{"compound": "substitutional Zn at the Mo site 1.7 Å below the Si-terminated (10-11) surface of hexagonal MoSi2", "system": "Zn moves off-site on relaxation", "method": "BEEF-vdW on rescaled rev-vdW-DF2 geometries", "remark": "the same calculation in rev-vdW-DF2 missed its lab check on pure metals", "Zn-for-Mo substitution energy vs. solid zinc and molybdenum [eV]": 1.99, "seg. energy (ref. like site at depth 4.6 Å, negative favors this site) [eV]": -1.47}
{"compound": "bare Cu(111)", "system": "Cl atom (bonded to Mo, and to Cu of the surface) of intact adsorbed MoO2Cl2, coverage 1.14 per nm²", "method": "RPBE ΔSCF on r²SCAN+rVV10 geometries", "remark": "its lab check passed, but had no case like this; partly dissociated, with a bond stretched by over 18%; at best metastable, as a reacted form is lower", "EB(Cl 2p3/2) (EF = 0, calibrated to one experimental line) [eV]": 198.69}
{"compound": "gaseous (COF)2", "system": "name: oxalyl fluoride", "method": "CCSD(T)//ωB97X-D3(BJ)", "remark": "not checked against measurements", "EA_vert [eV]": 0.63, "first VDE of the corresponding monoanion [eV]": 1.85}
{"compound": "gaseous IrH(CO)4", "system": "name: tetracarbonylhydridoiridium", "method": "r²SCAN-D4//ωB97X-D3(BJ)", "remark": "not checked against measurements", "vertical ionization potential [eV]": 9.15, "adiabatic ionization energy [eV]": 8.38, "adiabatic electron affinity [eV]": 0.87, "first VDE of the corresponding monoanion [eV]": 1.98}
{"compound": "amorphous Zn2SiO4", "system": "reaction Si-O + H2O → Si-OH + H-O of one molecule with one Si-O bond, at one 1.6 Å bond picked for a low transition state, with the attacked Si bonded to 4 O, and the leaving O to 1 Si and 1 Zn at an angle of 109° to the bond", "method": "r²SCAN on r²SCAN+rVV10 geometries", "remark": "barely checked against measurements; a learned potential made the glass; other bonds change too; probably about 0.2 eV too low, to judge by coupled cluster on molecules; the search is unsure in glasses with a metal; the highest of 2 saddles", "TS energy (relative to the isolated molecule and bare glass) [eV]": -0.04}
{"compound": "bare amorphous Al2O3", "system": "reaction Ru(EtCp)2 → Ru(EtCp)* + EtCp* (Ru(EtCp)2 = bis(ethylcyclopentadienyl)ruthenium), 1.11 nm² cell, gas at 10 Pa", "method": "transition-state theory on ωB97M-V//r²SCAN+rVV10", "remark": "r2SCAN+rVV10 missed its lab check on sticking probabilities; one patch of a glass that a learned potential made; the saddle covers only part of the step", "log10 of the back-reaction rate constant in s⁻¹ at 250 °C": 8.6}
{"compound": "amorphous Ga2O3", "system": "O atom (neighbours Ga at 1.85 Å (which has 4 O), Ga at 1.89 Å (3 O), Ga at 2.02 Å (5 O); 3.1 Å from the defect) at an O vacancy (charge +1; the missing O was bonded to 3 Ga; nearest metals Ga at 1.9 Å, Ga at 2.0 Å, Ga at 2.2 Å, Ga at 3.1 Å and Ga at 3.3 Å)", "method": "LAK on r²SCAN geometries", "remark": "not checked against measurements; a learned potential made the glass; this form is never the stable one in HSE06", "isotropic component of the ¹⁷O hyperfine tensor [MHz]": -59.2, "smallest-magnitude ¹⁷O A-tensor principal component [MHz]": -49.7, "intermediate-magnitude ¹⁷O A-tensor principal component [MHz]": -50.0, "largest-magnitude principal value of the ¹⁷O hyperfine tensor [MHz]": -77.8}
{"compound": "surface reaction WO2_ads → WO_ads + O_ads on single-crystal W(110)", "method": "optB88-vdW//rev-vdW-DF2", "remark": "the same calculation in rev-vdW-DF2 missed its lab check", "activation energy from the adsorbed reactant [eV]": 0.95, "Ea,app (from the gas-phase reactant) [eV]": -5.43}
{"compound": "SiO2 on Si(110)", "system": "Si dangling bond (backed by three Si, a centre of the Pb family) near the interface, in the silicon, 0.9 Å away from interface 2", "method": "TASK", "remark": "one site in one model; the same calculation in HSE06 failed its lab check", "effective correlation energy U (negative for negative-U behavior), charge state 0 [eV]": 1.07}
{"compound": "ruthenium acetylacetonate Ru(acac)3 on ruthenium (0001) precovered with hydrogen at 5.0 atoms/nm²", "system": "1.59 nm² cell, acac: acetylacetonate", "method": "rev-vdW-DF2", "remark": "the search may have missed a lower arrangement of the layer", "net charge of the adsorbed species by Bader analysis [e]": -1.05, "adsorption-induced work function change [eV]": -1.44, "highest harmonic wavenumber of the adsorbate [cm⁻¹]": 3111}
{"compound": "splitting of adsorbed SiIN(C(CH3)(NCH3))(CH3) into surface-bound SiI and N,N'-dimethylacetamidinate fragments on the CsCl-type RuSi(110) face terminated by both ruthenium and silicon", "system": "Me-amd: N,N'-dimethylacetamidinate", "method": "harmonic transition-state theory on RPBE//rev-vdW-DF2", "remark": "the saddle has no imaginary mode on a rigid slab", "log10(k1/s⁻¹), forward step, T = 200 °C": 6.0, "log10(k1/s⁻¹), forward step, T = 300 °C": 7.1, "log10(k1/s⁻¹), forward step, T = 400 °C": 7.9, "log10 of the backward rate constant in site⁻¹ s⁻¹ at 300 °C and unit coverages": 9.6}
{"compound": "gaseous TaO(NH2)3", "system": "name: triamidooxotantalum", "method": "ωB97M-V without VV10//ωB97X-D3(BJ)", "dipole moment μ [D]": 3.89}
{"compound": "Pt(111) with a terrace F density of 8.4 per nm²", "system": "etch step *PtF5 + *F → PtF6(g) (the Pt is an adatom, and takes F from the terrace), 1.07 nm² supercell", "method": "rev-vdW-DF2//r²SCAN+rVV10", "remark": "not checked against measurements; its electronic state is in doubt; the open-shell product is less sure", "effective barrier including desorption, defined as the largest rise from any state to a later state [eV]": 2.15}
{"compound": "the gas-phase dissociation AlHI → AlH + I", "method": "r²SCAN-D4//ωB97X-D3(BJ)", "remark": "not checked against measurements", "BDE(0 K) [eV]": 2.56}
{"compound": "aqueous [Cu(H2O)6]³⁺ ion", "system": "octahedral, S = 1", "method": "B3LYP-D4/C-PCM with no outer waters", "bond distance d(O–H) for the H with the most positive atomic charge [angstrom]": 0.977, "zero-point energy (ZPE) [kJ/mol]": 401.8, "harmonic wavenumber of the Cu–ligand breathing mode (symmetric stretch) [cm⁻¹]": 407, "copper coordination number (CN)": 6}
{"compound": "hydrogen-passivated silicon (111) surface", "system": "reaction SiCl4(g) + H* → SiCl3* + HCl(g) (exchange with a surface group; the two bonds swap partners) at a surface Si atom, cell area 1.15 nm²", "method": "r²SCAN+rVV10", "remark": "not checked against measurements", "barrier height ΔE‡ referenced to the adsorbed reactant state [eV]": 2.67, "barrier height measured from the separated reactants [eV]": 2.39, "transition-state energy relative to the adsorbed products [eV]": 2.05, "overall barrier for reaction and desorption, taken as the largest uphill energy difference from any earlier to any later state [eV]": 2.67}